First-principles data

Task: estimate the LAK on r²SCAN geometries result for an H atom (neighbours Zn at 1.72 Å (which has 4 O), In at 1.94 Å (5 O); nearest O at 2.50 and 2.52 Å) at an O vacancy holding one H (charge +1; as H on metal; the missing O was bonded to 3 In and 1 Zn; nearest metals Zn at 2.1 Å, In at 2.1 Å, In at 2.6 Å, In at 2.8 Å and Ga at 3.0 Å) in amorphous form of InGaZnO₄ (remark: such values missed their lab check, which had only other elements; a learned potential made the glass; the structure isn't a minimum in HSE06; the sign means little, as η is near 1).
Answer: ²H C_Q 0.037 MHz and EFG tensor asymmetry 0.95